monoclinic magnesium metasilicate (MgSiO<sub>3</sub>) (Cm)
functional: DFT-PBEsol
low-frequency dielectric constant: 13.8
observed: MgSiO3 (phase not stated): static permittivity 6 (ceramic, at 1 MHz)

tetragonal Li<sub>4</sub>AsH (I4<sub>1</sub>/a), -2.25% uniaxial strain along [001]
functional: DFT-PBEsol
remark: doubtful
low-frequency dielectric constant: 20.4

Mg4SeTe3 (Pm)
functional: DFT-PBEsol
low-frequency dielectric constant: 8.0

zinc-blende GeC (F-43m), +1.2% uniaxial strain along [111]
functional: DFT-r2SCAN
low-frequency dielectric constant: 10.6